DFT results

r2SCAN+U gives tetragonal MnZnMg$_{14}$O$_{16}$ [P4/mmm] a single-crystal elastic constant C11 of 298 GPa, a single-crystal elastic constant C12 of 103 GPa, a single-crystal elastic constant C13 of 102 GPa, a single-crystal elastic constant C33 of 299 GPa, a single-crystal elastic constant C44 of 145 GPa and a single-crystal elastic constant C66 of 145 GPa.
r2SCAN+rVV10 gives monoclinic PdMnTe$_4$ [C2/m] a single-crystal elastic constant C46 of -10.1 GPa.
r2SCAN predicts that orthorhombic Ir$_2$LaSi [Cmcm] has a single-crystal elastic constant C11 of 248 GPa, a single-crystal elastic constant C12 of 118 GPa, a single-crystal elastic constant C13 of 113 GPa, a single-crystal elastic constant C22 of 269 GPa, a single-crystal elastic constant C23 of 144 GPa and a single-crystal elastic constant C33 of 270 GPa.
r2SCAN+rVV10 predicts that triclinic V$_2$CuF$_{12}$ [P-1] has a single-crystal elastic constant C11 of 39.1 GPa, a single-crystal elastic constant C12 of 14.7 GPa, a single-crystal elastic constant C13 of 13.3 GPa, a single-crystal elastic constant C22 of 80.3 GPa, a single-crystal elastic constant C23 of 14.4 GPa and a single-crystal elastic constant C33 of 39.5 GPa.
r2SCAN gives hexagonal Al$_3$Ru$_2$MnTi$_3$ [P-62m] a single-crystal elastic constant C11 of 278 GPa, a single-crystal elastic constant C12 of 161 GPa, a single-crystal elastic constant C13 of 108 GPa, a single-crystal elastic constant C33 of 246 GPa and a single-crystal elastic constant C44 of 63.4 GPa.
r2SCAN+rVV10 gives monoclinic K$_4$(CO$_3$)$_2$·3H$_2$O [C2/c] a single-crystal elastic constant C46 of 3.6 GPa.
r2SCAN gives Pd3In2S2 [R-3m] a single-crystal elastic constant C11 of 107 GPa, a single-crystal elastic constant C12 of 63.8 GPa, a single-crystal elastic constant C13 of 57.2 GPa, a single-crystal elastic constant C33 of 138 GPa, a single-crystal elastic constant C44 of 30.7 GPa and a single-crystal elastic constant C14 of -8.9 GPa.
r2SCAN predicts that hexagonal RhHo$_2$Si$_3$ [P6$_3$/mmc] has a single-crystal elastic constant C11 of 277 GPa, a single-crystal elastic constant C12 of 93.1 GPa, a single-crystal elastic constant C13 of 50.8 GPa, a single-crystal elastic constant C33 of 158 GPa and a single-crystal elastic constant C44 of 68.0 GPa.
r2SCAN predicts that triclinic Nb$_3$Se$_5$ [P1] has a single-crystal elastic constant C44 of 49.7 GPa, a single-crystal elastic constant C55 of 57.6 GPa, a single-crystal elastic constant C66 of 49.3 GPa, a single-crystal elastic constant C14 of 3.8 GPa, a single-crystal elastic constant C15 of -0.5 GPa and a single-crystal elastic constant C16 of 2.3 GPa.
r2SCAN+rVV10 gives Y4CTe2 [C2/m] a single-crystal elastic constant C44 of 60.2 GPa, a single-crystal elastic constant C55 of 42.0 GPa, a single-crystal elastic constant C66 of 48.2 GPa, a single-crystal elastic constant C15 of 9.0 GPa, a single-crystal elastic constant C25 of -2.3 GPa and a single-crystal elastic constant C35 of -16.1 GPa.
r2SCAN predicts that orthorhombic IrCaSi$_2$ [Cmcm] has a single-crystal elastic constant C44 of 55.0 GPa, a single-crystal elastic constant C55 of 37.3 GPa and a single-crystal elastic constant C66 of 29.7 GPa.
r2SCAN+rVV10 predicts that triclinic C$_{18}$H$_{12}$N$_2$O$_4$ [P-1] has a single-crystal elastic constant C11 of 18.5 GPa, a single-crystal elastic constant C12 of 6.2 GPa, a single-crystal elastic constant C13 of 9.0 GPa, a single-crystal elastic constant C22 of 13.2 GPa, a single-crystal elastic constant C23 of 5.4 GPa and a single-crystal elastic constant C33 of 59.1 GPa.